First-principles data

Calculations on ThZrSb2Te2 (Imm2) with r2SCAN+D4 yield a contrast of the reflectance between polarisations at 1064 nm of 48 points.